First-principles data

With r2SCAN with hybrid band edges, we obtain for a-La₀.₇Si₀.₃O₁.₆₅ on 4H-SiC (remark: a learned potential made the glass) a VBO (barrier for holes) of 1.40 eV.

Calculations on Pbcn Mo2C(010) on Pnma Nb2C(100) with r2SCAN+rVV10 yield a work of separation W_sep of 5.03 J m-2, a shortest nearest-neighbor distance across the interface of 2.12 angstrom and a Φ(Mo₂C) − Φ(Nb₂C) of 0.789 eV.